Simulation summary

compound  symmetry  system  method  distance from Hf to its farthest first-shell neighbor [Å]  relative change in the (001) interplanar spacing [%]
monoclinic HfO2  #14  (001) in-plane biaxial strain of +1.5%  PBEsol  2.244  -1.303